DFT results

Task: estimate the CCSD(T)//ωB97X-D3(BJ) result for the gas-phase EI fragmentation TiCl2(OH) + e⁻ → [TiCl(OH)]⁺ + Cl + 2e⁻ (remark: not checked against measurements).
Answer: 0 K thermochemical threshold energy 12.24 eV

Task: estimate the B2GP-PLYP-D3(BJ)//ωB97X-D3(BJ) result for the gas-phase dissociative electron attachment e⁻ + WF5(OiPr) → WF4(OiPr) + F⁻ (remark: not checked against measurements).
Answer: 0 K thermochemical threshold energy 1.68 eV

Q: What does r2SCAN-D4//ωB97X-D3(BJ) give for the formation of the CrBr⁺/Br⁻ ion pair in electron collisions with free CrBr2 molecules (remark: not checked against measurements; an electronic state is unsure)?
A: The 0 K thermochemical threshold energy is 8.18 eV.

Q: What does PBE0-D3(BJ)//ωB97X-D3(BJ) give for NCO⁻ formation from TeH(NCO) by gas-phase DEA with loss of neutral TeH (remark: not checked against measurements)?
A: The 0 K thermochemical threshold energy is -0.99 eV.

Task: estimate the B2GP-PLYP-D3(BJ)//ωB97X-D3(BJ) result for the formation of the Mo(NH2)2⁺/O⁻ ion pair in electron collisions with free MoO(NH2)2 molecules (remark: not checked against measurements; a ground state's spin is unsure).
Answer: 0 K thermochemical threshold energy 12.24 eV

Q: What does ωB97M-V//ωB97X-D3(BJ) give for the gas-phase dissociative electron attachment e⁻ + Sn(NH2) → Sn⁻ + NH2 (remark: not checked against measurements)?
A: The 0 K thermochemical threshold energy is 1.91 eV.

Q: What does ωB97M-V//ωB97X-D3(BJ) give for the gas-phase dissociative ionization e⁻ + SnCl4(thf) → SnCl3(thf) + Cl⁺ + 2 e⁻ (thf: tetrahydrofuran) (remark: not checked against measurements)?
A: The 0 K thermochemical threshold energy is 16.46 eV.

Task: estimate the B2GP-PLYP-D3(BJ)//ωB97X-D3(BJ) result for dissociative electron attachment to gas-phase GeHFCl yielding GeHF⁻ + Cl (remark: not checked against measurements).
Answer: 0 K thermochemical threshold energy 1.66 eV

Q: What does PBE0-D3(BJ)//ωB97X-D3(BJ) give for NH2⁻ formation from V(NH2)3 by gas-phase DEA with loss of neutral V(NH2)2 (remark: not checked against measurements)?
A: The 0 K thermochemical threshold energy is 2.81 eV.

Q: What does B2GP-PLYP-D3(BJ)//ωB97X-D3(BJ) give for the gas-phase dissociative ionization e⁻ + HfCpH2 → HfH2 + Cp⁺ + 2 e⁻ (remark: not checked against measurements)?
A: The 0 K thermochemical threshold energy is 13.16 eV.

Task: estimate the CCSD(T)//ωB97X-D3(BJ) result for dissociative electron capture by gaseous VOCl3 to give VCl3 + O⁻ (remark: not checked against measurements; some of this molecule's thresholds have a large triples correction).
Answer: 0 K thermochemical threshold energy 4.63 eV

Q: What does PBE0-D3(BJ)//ωB97X-D3(BJ) give for the gas-phase dissociative electron attachment e⁻ + SiMe2(OH) → SiMe(OH)⁻ + CH3 (remark: not checked against measurements)?
A: The 0 K thermochemical threshold energy is 2.21 eV.

Q: What does r2SCAN-D4//ωB97X-D3(BJ) give for the gas-phase ion-pair formation e⁻ + TiCp(OH) → Ti(OH)⁺ + Cp⁻ + e⁻ (remark: not checked against measurements; an electronic state is unsure)?
A: The 0 K thermochemical threshold energy is 9.13 eV.

Task: estimate the B2GP-PLYP-D3(BJ)//ωB97X-D3(BJ) result for the gas-phase dissociative ionization e⁻ + Ta(NEtMe) → Ta⁺ + NEtMe + 2 e⁻ (remark: not checked against measurements; spin-contaminated; an atom's spin-orbit lowering may be too small).
Answer: 0 K thermochemical threshold energy 11.20 eV

Task: estimate the r2SCAN-D4//ωB97X-D3(BJ) result for OH⁻ formation from SiO(OH)2 by gas-phase DEA with loss of neutral SiO(OH) (remark: not checked against measurements).
Answer: 0 K thermochemical threshold energy 3.57 eV

Task: estimate the ωB97M-V//ωB97X-D3(BJ) result for the FeI(CO)⁺ + CO + 2e⁻ channel in electron ionization of gas-phase FeI(CO)2 (remark: not checked against measurements).
Answer: 0 K thermochemical threshold energy 8.77 eV

Task: estimate the CCSD(T)//ωB97X-D3(BJ) result for the gas-phase ion-pair formation e⁻ + SiH2(OMe) → SiH2⁻ + OCH3⁺ (rearranged) + e⁻ (remark: not checked against measurements).
Answer: 0 K thermochemical threshold energy 9.80 eV

Q: What does B2GP-PLYP-D3(BJ)//ωB97X-D3(BJ) give for electron-impact ion-pair formation of As⁺ and S⁻ from gas-phase AsS (remark: not checked against measurements; an atom's spin-orbit lowering may be too small)?
A: The 0 K thermochemical threshold energy is 11.60 eV.

Task: estimate the CCSD(T)//ωB97X-D3(BJ) result for the formation of the AsBr⁺/Br⁻ ion pair in electron collisions with free AsBr2 molecules (remark: not checked against measurements).
Answer: 0 K thermochemical threshold energy 7.97 eV

Q: What does CCSD(T)//ωB97X-D3(BJ) give for the gas-phase dissociative electron attachment e⁻ + YCl2(SMe) → YCl(SMe)⁻ + Cl (remark: not checked against measurements)?
A: The 0 K thermochemical threshold energy is 3.87 eV.

Q: What does CCSD(T)//ωB97X-D3(BJ) give for the gas-phase dissociative electron attachment e⁻ + NbO(OMe) → NbO⁻ + OCH3 (remark: not checked against measurements; some of this molecule's thresholds have a large triples correction)?
A: The 0 K thermochemical threshold energy is 2.97 eV.

Task: estimate the r2SCAN-D4//ωB97X-D3(BJ) result for dissociative electron attachment to gas-phase ReO2H yielding Re(O)H⁻ + O (remark: not checked against measurements; a ground state's spin is unsure).
Answer: 0 K thermochemical threshold energy 5.79 eV

Task: estimate the r2SCAN-D4//ωB97X-D3(BJ) result for the gas-phase electron-impact dissociative ionization (CF3)2CHOH + e⁻ → H⁺ + CF3CH(O)CF3 + 2e⁻ (parent molecule: hexafluoroisopropanol).
Answer: 0 K thermochemical threshold energy 18.03 eV

Q: What does r2SCAN-D4//ωB97X-D3(BJ) give for the gas-phase ion-pair formation e⁻ + HfMeCl → HfMe⁺ + Cl⁻ + e⁻ (remark: not checked against measurements)?
A: The 0 K thermochemical threshold energy is 8.05 eV.

Q: What does PBE0-D3(BJ)//ωB97X-D3(BJ) give for the gas-phase dissociative ionization e⁻ + BFI2 → BI2 + F⁺ + 2 e⁻ (remark: not checked against measurements)?
A: The 0 K thermochemical threshold energy is 24.15 eV.

Task: estimate the CCSD(T)//ωB97X-D3(BJ) result for the gas-phase electron-impact dissociative ionization ScCl2(SH) + e⁻ → Cl⁺ + ScCl(SH) + 2e⁻ (remark: not checked against measurements).
Answer: 0 K thermochemical threshold energy 18.22 eV

Task: estimate the CCSD(T)//ωB97X-D3(BJ) result for the gas-phase dissociative ionization e⁻ + MoOCl(OEt) → MoOCl + OEt⁺ (rearranged) + 2 e⁻ (remark: not checked against measurements; some of this molecule's thresholds have a large triples correction).
Answer: 0 K thermochemical threshold energy 10.49 eV

Q: What does ωB97M-V//ωB97X-D3(BJ) give for the gas-phase dissociative electron attachment e⁻ + Zr(NMe2)(OH) → Zr(OH) + NMe2⁻ (remark: not checked against measurements; a ground state's spin is unsure; spin-contaminated)?
A: The 0 K thermochemical threshold energy is 3.20 eV.

Q: What does ωB97M-V//ωB97X-D3(BJ) give for the gas-phase dissociative ionization e⁻ + GaMe2(NMe2) → GaMe2 + NMe2⁺ + 2 e⁻ (remark: not checked against measurements; a ground state's spin is unsure; the ion is taken intact, though it has a lower isomer)?
A: The 0 K thermochemical threshold energy is 12.22 eV.

Q: What does PBE0-D3(BJ)//ωB97X-D3(BJ) give for the electron-induced fragmentation of a free Te(SH) molecule into a singly charged tellurium cation, neutral SH and 2 outgoing electrons (remark: not checked against measurements)?
A: The 0 K thermochemical threshold energy is 11.38 eV.

Q: What does PBE0-D3(BJ)//ωB97X-D3(BJ) give for dissociative electron capture by gaseous Si(SiCl3)Cl to give Si(SiCl3) + Cl⁻ (remark: not checked against measurements)?
A: The 0 K thermochemical threshold energy is 0.58 eV.

Q: What does ωB97M-V//ωB97X-D3(BJ) give for the gas-phase dissociative ionization e⁻ + PO(OMe) → PO⁺ + OCH3 + 2 e⁻ (remark: not checked against measurements)?
A: The 0 K thermochemical threshold energy is 12.62 eV.